DFT results

Cu3PS4 [Pmn21] / r²SCAN / ρ_calc: 4.24 g/cc / energy relative to competing phases: -65 meV/atom / crystal binding energy relative to isolated atoms: 3.73 eV per atom
LaIrGa [Pnma], (101) surface / PET-MAD, on structures that it relaxed and DFT didn't (remark: on (101), nearest to Ir) / energy barrier for dissociating gaseous N2 on the surface from a machine learning force field (MLFF), with structures optimised by the same model: 0.37 eV / ΔE‡(N2* dissociation, MLIP//MLIP): 1.09 eV / E_TS for N2 dissociation (relaxed and evaluated with an ML potential): 0.37 eV / machine-learned force field (MLFF) energy of side-by-side N2 dissociation products at MLFF-optimized geometries: -0.15 eV